DFT results

formula & symmetry & functional & remark & Pugh ratio (K/G) & longitudinal sound velocity [km/s] & v$_t$ [km/s] & Debye-averaged speed of sound [km/s] & Debye temperature [K] & minimum lattice thermal conductivity κ$_{min}$ [W/(m·K)] \\
\hline
Dy$_2$S$_5$Zr & Pnma, #62 & r²SCAN & - & 1.87 & 5.17 & 2.89 & 3.21 & 351 & 0.82 \\
ordered Hf$_{0.5}$Ti$_{0.5}$ & Cmcm, #63 & r²SCAN & metallic, and in good metals electrons carry most of the heat & 1.81 & 4.47 & 2.52 & 2.81 & 309 & 0.72 \\
Co2Al & P-3m1 & r²SCAN & metallic, and in good metals electrons carry most of the heat & 1.64 & 6.77 & 3.93 & 4.36 & 576 & 1.6 \\
MnRh$_4$Ti$_5$ & P4/mmm, #123 & r²SCAN & metallic, and in good metals electrons carry most of the heat & 2.67 & 5.99 & 2.99 & 3.36 & 411 & 1.1 \\
ordered ScSb$_{0.75}$P$_{0.25}$ & Cmmm, #65 & r²SCAN & metallic, and in good metals electrons carry most of the heat & 1.69 & 5.22 & 3.00 & 3.33 & 346 & 0.76 \\
Ba5P4 & Pnma & r²SCAN+rVV10 & - & 1.93 & 3.67 & 2.03 & 2.26 & 212 & 0.42 \\
Ag$_2$BaSe$_3$SiTe & P1, #1 & r²SCAN+rVV10 & - & 2.37 & 3.16 & 1.64 & 1.83 & 182 & 0.40 \\
FeRuSi2 & P4/mmm & r²SCAN & metallic, and in good metals electrons carry most of the heat & 2.47 & 7.21 & 3.70 & 4.14 & 548 & 1.6 \\